First-principles data

Within PBEsol, a (100) slab of α-cristobalite SiO$_2$ (space group #96) (5.0-Å-thick slab) is found to have a mean distance to the nearest neighbour of 1.630 Å, a distance between the film's outermost nuclei of 2.119 Å and a shortest distance between two atoms of 1.616 Å.